{"formula": "amorphous Ga2O3", "case": "O atom (bonded to 4 Ga; to 3 Ga without the defect; 3.07 Å from the defect) at an O vacancy with one H 2.5 Å away (charge -1; as H on metal; the missing O was bonded to 3 Ga; the metals nearest to the vacant site are Ga at 1.1 Å, Ga at 1.6 Å, Ga at 2.5 Å, Ga at 3.1 Å and Ga at 3.4 Å)", "xc": "DFT-r2SCAN", "remark": "such values missed their lab check; a learned potential made the glass; metals trap two of the electrons", "¹⁷O quadrupole coupling C_Q (eQV_zz/h) [MHz]": -2.27, "η (EFG)": 0.68}
{"formula": "bare rutile SnO2(110)", "case": "ordered monolayer of the phosphonic acid C2H7O3P (R-PO(OH)2 → RPO3H* + H*, R = ethyl, H* on a surface anion), surface density 4.66 molecules per nm², 2 in each cell", "xc": "rev-vdW-DF2", "remark": "not checked against measurements; sensitive to the slab's thickness; not every molecule is bonded to the surface", "reaction energy per molecule relative to the uncoated surface and gas-phase molecules (negative = favorable) [eV]": -2.66, "reaction energy per unit area relative to the uncoated surface and gas-phase molecules (negative = favorable) [eV/nm²]": -12.4}
{"formula": "amorphous oxide with a metal composition of In:Ga:Zn = 1:2:1", "case": "O atom (bonded to 1 In and 2 Ga; 3.17 Å from the defect) at an O vacancy holding two H (charge +2; as one H on metal and a hydroxyl; the missing O was bonded to 1 In, 1 Ga and 1 Zn; nearest metals Zn at 1.9 Å, Ga at 2.1 Å, In at 2.9 Å, Ga at 3.3 Å and Ga at 3.3 Å)", "xc": "LAK on r2SCAN geometries", "remark": "such values missed their lab check; a learned potential made the glass", "¹⁷O quadrupole coupling C_Q (eQV_zz/h) [MHz]": 6.42}
{"formula": "restructured a-Si3N4 with NH2 and NH", "case": "one impact of a neutral 25 eV Cl atom, impacting along the normal, with in-plane distances of 1.12 Å from N (4.2 Å below the surface top) and 0.41 Å from Si (5.2 Å below the surface top), at 0 K", "xc": "r2SCAN+rVV10 on r2SCAN geometries", "remark": "not checked against measurements; one trajectory, not a mean; a learned potential made the glass", "net energy change after the Cl impact: relaxed slab with the Cl plus whatever left it at rest, minus pristine slab plus free Cl [eV]": -1.35}
{"formula": "hexagonal Ru", "sg": "P63/mmc, #194", "case": "randomly placed Ag atoms on Ru sites, defect-to-lattice-site ratio 6.2:100", "xc": "r2SCAN on PBEsol geometries", "density of states at the Fermi level [states/(eV atom)]": 0.80}
{"formula": "amorphous In-Zn-O with In:Zn = 2:1", "case": "O atom (neighbours Zn at 1.90 Å (which has 5 O), In at 2.09 Å (5 O), In at 2.13 Å (6 O), In at 2.25 Å (6 O)), non-defective cell, melt-quench realization 6, spectrum broadened by 1 eV, photon energies calibrated using the experimental ZnO peak", "xc": "r2SCAN with half a core hole", "remark": "such values missed their lab check; a learned potential made the glass", "onset energy of the oxygen K-edge NEXAFS spectrum at the 0.25 Mb level [eV]": 531.77, "intensity-weighted mean energy of the O K-edge absorption (528–548 eV) [eV]": 538.78, "O K-edge XANES peak energy (peak 1 of 2) [eV]": 533.5, "energy of the 2nd of 2 maxima in the oxygen K-edge X-ray absorption spectrum [eV]": 539.6}
{"formula": "HCl-covered tetragonal SrTiO3(001), TiO2-terminated, at 2.5 HCl per nm², starting from the bare surface", "case": "reaction HCl(g) → HCl(surface, split or whole), periodic surface cell, 1.21 nm² in area", "xc": "rev-vdW-DF2//r2SCAN+rVV10", "remark": "not checked against measurements", "cumulative average reaction energy up to this coverage, starting from zero [eV]": -1.62, "average reaction energy from 0.8 per nm² to this coverage [eV]": -1.57}
{"formula": "aqueous cleavage of the Ti-O bond of Ti(OH)3-OSi(OH)3 (a cluster model of a silicate of Ti) by acid hydrolysis with H3O⁺", "case": "3 extra explicit H2O, [etchant] = 1 M, hydrolysis pathway", "xc": "PBE0-D3(BJ)/SMD//B3LYP-D4", "remark": "this method missed its lab check; the change with temperature is unreliable; the metal has fewer neighbors than in many solids, so may react far more easily than its film; the metal may hold too few waters; ωB97M-V's barriers on metals are below measured ones; forms with a further bridge, which can be much lower, were left out", "log₁₀(k_TST/s⁻¹) per bond (80 °C, [etchant] = 1 M)": 6.1, "log₁₀(k_TST/s⁻¹) per bond (160 °C, [etchant] = 1 M)": 5.3}
{"formula": "gaseous Ga(NCO)2", "case": "name: bis(isocyanato)gallium", "xc": "binary-encounter-Bethe (BEB) theory on G0W0 levels//ωB97X-D3(BJ)", "remark": "not checked against measurements", "electron energy at the ionization cross section maximum [eV]": 90}
{"formula": "B3 AlP", "case": "aluminum-site ruthenium, defects of charge +1 at 1 × 10²⁰ cm⁻³, no scattering by free electrons or holes", "xc": "r2SCAN + T-matrix and Boltzmann transport", "remark": "this method missed its lab check on dopants that give free carriers", "mode-averaged phonon scattering rate at 1 THz due solely to defect-induced mass disorder [ns⁻¹]": 0.30, "mode-averaged phonon scattering rate at 1.5 THz due solely to defect-induced mass disorder [ns⁻¹]": 2.2, "mode-averaged phonon scattering rate at 2 THz due solely to defect-induced mass disorder [ns⁻¹]": 12, "mode-averaged phonon scattering rate at 3 THz due solely to defect-induced mass disorder [ns⁻¹]": 210, "mode-averaged phonon scattering rate at 4 THz due solely to defect-induced mass disorder [ns⁻¹]": 76, "mode-averaged phonon scattering rate at 6 THz due solely to defect-induced mass disorder [ns⁻¹]": 52}
{"formula": "S on Si's site with added H near the interface of pseudomorphic Si0.75Ge0.25 on Si(001)", "case": "3.3 Å into the Si0.75Ge0.25 from interface 1", "xc": "DFT-HSE06", "remark": "one site in one model", "net spin magnetic moment in charge state +1 [Bohr magnetons]": 0.00}
{"formula": "amorphous Ga-Zn-O with Ga:Zn = 5:1", "case": "H atom (of a hydroxyl; nearest O at 1.009 and 1.55 Å; its O has Ga at 2.03 Å (which has 5 O), Zn at 2.09 Å (5 O), Ga at 2.10 Å (4 O)) at interstitial H (charge -1; as a hydroxyl; nearest metals Ga at 2.3 Å, Ga at 2.4 Å, Ga at 2.4 Å, Zn at 2.7 Å and Ga at 3.1 Å)", "xc": "LAK on r2SCAN geometries", "remark": "such values missed their lab check, which had only other elements; a learned potential made the glass; metals trap two of the electrons; includes a lasting rearrangement of the glass", "NQCC C_Q for ²H [MHz]": 0.168, "η (EFG)": 0.15}